{"compound": "TiSnTe₄", "space_group": "Cmc2₁, orthorhombic", "method": "r2SCAN+rVV10", "ρ [g/cm³]": 6.156, "average distance from each atom to its closest neighbor [angstrom]": 2.804, "lattice parameter a [angstrom]": 3.980, "cell length b [angstrom]": 16.27, "unit-cell parameter c [angstrom]": 11.28, "mean distance between the titanium site and the 8 closest atoms [angstrom]": 2.922}
{"compound": "NiCr₂TiSe₆", "space_group": "R3, rhombohedral", "method": "r2SCAN meta-GGA", "ρ [g/cm³]": 5.734, "average distance from each atom to its closest neighbor [angstrom]": 2.501, "lattice parameter a [angstrom]": 6.324, "unit-cell parameter c [angstrom]": 17.16, "mean distance between the nickel site and the 6 closest atoms [angstrom]": 2.507}
{"compound": "ordered Cd₀.₅Zn₀.₅O", "space_group": "P3m1, trigonal", "method": "r2SCAN meta-GGA", "ρ [g/cm³]": 6.194, "average distance from each atom to its closest neighbor [angstrom]": 2.032, "lattice parameter a [angstrom]": 3.393, "unit-cell parameter c [angstrom]": 22.57, "mean distance between the oxygen site and the 4 closest atoms [angstrom]": 2.096}
{"compound": "Ta₃PdSi₃", "space_group": "C2/m, monoclinic", "method": "r2SCAN meta-GGA", "ρ [g/cm³]": 11.43, "average distance from each atom to its closest neighbor [angstrom]": 2.452, "lattice parameter a [angstrom]": 10.02, "cell length b [angstrom]": 3.659, "unit-cell parameter c [angstrom]": 12.47, "angle between the a and c axes of the conventional cell [deg]": 111.2}
{"compound": "InB₄N₃P₂", "space_group": "R3m, rhombohedral", "method": "r2SCAN meta-GGA", "ρ [g/cm³]": 4.307, "average distance from each atom to its closest neighbor [angstrom]": 1.746, "lattice parameter a [angstrom]": 3.043, "unit-cell parameter c [angstrom]": 37.78, "mean distance between the indium site and the 4 closest atoms [angstrom]": 2.083}
{"compound": "CsCl-type CsBr", "space_group": "Pm-3m", "system": "-2.4% biaxial strain in the (110) plane", "method": "HSE06 hybrid DFT", "ρ [g/cm³]": 4.396, "average distance from each atom to its closest neighbor [angstrom]": 3.685, "d_min(Cs–first shell) [angstrom]": 3.685, "longest Cs bond length in the first coordination shell [angstrom]": 3.792, "strain component in the direction normal to (110) [%]": 1.802, "experimental value": "unstrained CsBr (Pm-3m): density = 4.449 g/cm³ (273 K)"}
{"compound": "Cu2GaAlS4", "space_group": "P1", "method": "HSE06 hybrid DFT", "ρ [g/cm³]": 3.868, "average distance from each atom to its closest neighbor [angstrom]": 2.245, "lattice parameter a [angstrom]": 6.518, "cell length b [angstrom]": 6.531, "unit-cell parameter c [angstrom]": 7.536}
{"compound": "Ag₂PbSnO₄", "space_group": "P-6m2, hexagonal", "method": "r2SCAN meta-GGA", "ρ [g/cm³]": 7.506, "average distance from each atom to its closest neighbor [angstrom]": 2.170, "lattice parameter a [angstrom]": 3.942, "unit-cell parameter c [angstrom]": 9.955, "mean distance between the silver site and the 5 closest atoms [angstrom]": 2.422}